Simulation summary

Calculations on the tantalum silicide TaSi$_2$ (space group P6$_2$22) (C40 crystal, stretched in the [2$\bar{1}$$\bar{1}$0] direction, cell otherwise free to relax) with r²SCAN yield a bond length d of the most stretched Si–Si pair at a tensile strain of 12.5% of 3.201 Å, a bond length d of the most stretched Si–Si pair at a tensile strain of 15% of 3.290 Å, a bond length d of the most stretched Si–Si pair at a tensile strain of 17.5% of 3.385 Å, a bond length d of the most stretched Si–Si pair at a tensile strain of 20% of 3.487 Å and a bond length d of the most stretched Si–Si pair at a tensile strain of 22.5% of 3.590 Å.